Computed values

Task: estimate the r2SCAN result for a niobium dopant on a vanadium site (Nb$_{V}$) in cubic Co$_{3}$V in Pm-3m (1 in 8).
Answer: lattice parameter along the a axis 3.493 Å, average of the 12 shortest interatomic distances from the doping site 2.518 Å and ΔV/V (per-atom volumes) 1.454 %

Task: estimate the HSE06 result for a sodium dopant on a strontium site (Na$_{Sr}$) in monoclinic Al$_{4}$SrO$_{7}$ in C2/c (1 in 4).
Answer: lattice parameter along the a axis 13.06 Å, unit-cell parameter b 9.099 Å, cell parameter along the c axis 5.493 Å, average of the 7 shortest interatomic distances from the doping site 2.667 Å and ΔV/V (per-atom volumes) -0.065 %